Within PET-OMAD-S (machine-learned potential), ordered GaP0.4As0.6 (I-4m2) is found to have a formation energy per atom of -0.34 eV per atom.

LaCoZn (P-6m2) was studied in LAK (remark: doubtful: a missing or small moment may come from starting with too little spin, or none), where its electronic density of states near the Fermi level (within about 0.2 eV) equals 0.901 states/eV per atom and its avg. Fermi velocity v_F equals 2.772 10⁵ m/s.

Within rVV10, NbSn2PtS8 (P2/m) (remark: without LO-TO splitting) is found to have a highest Γ-point phonon frequency of 318 1/cm.

Mg3SnTe4 (P4/mmm) was studied in vdW-DF (remark: without LO-TO splitting), where its highest Γ-point phonon frequency equals 207 1/cm.

ordered Al0.5In0.5N (P-4m2) (uniaxial strain ∥ [100]: +3%) was studied in r2SCAN+D3(BJ), where its cell volume per atom equals 12.8 Å^3/atom.

CsNaS (R-3m) was studied in PET-OMAD-S (machine-learned potential), where its bulk elastic modulus equals 13 GPa.

LuCuO2 (R-3m) was studied in BLYP, where its elastic tensor component C33 equals 271.0 GPa, its elastic tensor component C44 equals 17.57 GPa and its Poisson's ratio (Voigt–Reuss–Hill average) equals 0.346.

Mg2Pd3Sb (P-3m1) (under biaxial strain of +2.4% in the (0001) plane) was studied in HSEsol, where its electronic density of states near the Fermi level (within about 0.2 eV) equals 0.296 states/eV per atom and its mean biaxial stress (tension positive) equals 4.452 GPa.

Within HISS, calcium titanate-type magnesium aluminate (uniaxial strain ∥ [100]: +1.5%) is found to have a computed bandgap of 8.33 eV.

Within r2SCAN+D4, Ca4BiSeSI (I-4m2) is found to have an average high-frequency dielectric constant of 6.222 and a long-wavelength refractive index n_∞ averaged over polarisation directions of 2.494.

Mn2CdGe (I4mm) was studied in r2SCAN (remark: doubtful: the cells may be in different spin or electronic states, so their differences needn't come from the stated change), where its lowest q = 0 optical phonon frequency ν_opt (minus sign if imaginary) equals 76.26 1/cm.

Cd3HgS3Se (Amm2) was studied in PBEsol, where its hole effective mass (harmonic mean over directions) equals 0.154 mₑ, its polycrystalline shear modulus in the Voigt-Reuss-Hill approximation equals 16.61 GPa, its aggregate Young's modulus Y (VRH) equals 45.51 GPa, its Poisson's ratio (Voigt–Reuss–Hill average) equals 0.370, its longitudinal wave speed c_L in a polycrystal equals 3.740 km s⁻¹ and its polycrystalline shear wave velocity equals 1.698 km s⁻¹.